Computed values

Calculations on RbW2O6 [No. 225] (biaxial ε_∥ = +1.5%, (001) plane) with PBEsol yield a volume of 13 Å³ per atom.
With PBEsol, we obtain for Nb2S5 [P2/m] a formation energy of -0.6 eV per atom.
With LDA, we obtain for MgO2 [Pa-3] (+1% biaxial strain in the (110) plane, other dimensions held) a mean distance to the nearest neighbour of 1.674 Å, a shortest distance from O to its first shell of neighbours of 1.479 Å and a longest distance from O to its first shell of neighbours of 1.479 Å.
With PBEsol, we obtain for Li3Ni3TeO8 [No. 166] (biaxially strained by -2.4% in the (0001) plane, cell otherwise fixed) a magnetic moment of 0.3 μB per atom.
With PBE0@PBE, we obtain for B3 ZnO (biaxially strained by -4.5% in the (110) plane, cell otherwise fixed) a theoretical band gap of 3.3 eV. As measured, unstrained ZnO (zinc blende, F-43m) has a band gap of 3.27 eV.
With PBE, we obtain for Na2PbO2 [C2/c] (on the lattice of Ag2PbO2) a mean distance to the nearest neighbour of 2.134 Å and a mean distance from the Na site to its 2 nearest neighbours of 2.127 Å.
Calculations on KAgTe [No. 129] with PBE yield a formation energy of -0.6 eV per atom.
Calculations on a 2D form of Ga4Te2SeS with LDA (remark: doubtful: it includes the strain energy of another functional's geometry) yield a formation energy of -0.4 eV per atom.